Calculated properties

| Crystal | Space group | Case | Functional | Remark | E_form (EF at midgap) [eV] | Equilibrium charge state for a mid-gap Fermi level [e] |
|---|---|---|---|---|---|---|
| α-AlF3 | R-3c | Si substitutional on F (Si_F), with the pure elements as reservoirs | r2SCAN with HSE06 band edges | not checked against measurements | 9.58 | 1 |
| diamond (C) | - | substitutional Nb impurity (Nb_C), with the pure elements as reservoirs | r2SCAN with HSE06 band edges | not converged with the cell's size; not checked against measurements | 13.42 | 0.00 |